Simulation summary

formula; system; functional; remark; charge state stable throughout the band gap of amorphous InGa3Zn2O8 [e]
substitutional Sn on an Ga site with added H near the amorphous HfO2/amorphous InGa3Zn2O8 interface; 1.2 Å into the amorphous InGa3Zn2O8 from interface 1; HISS; "one site in one model; shallow levels aren't counted; includes a wider rearrangement of the stack"; 2
W on Ga's site near the interface of amorphous Al2O3 on amorphous InGa3Zn2O8; 0.6 Å into the amorphous InGa3Zn2O8 from interface 1, at a site bonded to 4 O; DFT (r2SCAN); "one site in one model; shallow levels aren't counted; includes a wider rearrangement of the stack; a lower state of another sort isn't counted"; 3